Simulation summary

| formula | space group | case | method | N adsorption energy (RPBE) [eV] |
|---|---|---|---|---|
| antiperovskite SnCa₃O(110) slab | - | - | RPBE | -0.08 |
| MoNiB2 | Pnma | (001) surface | RPBE | 0.39 |
| Au₂Ba(10-11) slab | P6/mmm | - | RPBE | 2.26 |
| ZnRhBa₂(0001) slab | P6₃/mmc | - | RPBE | 0.10 |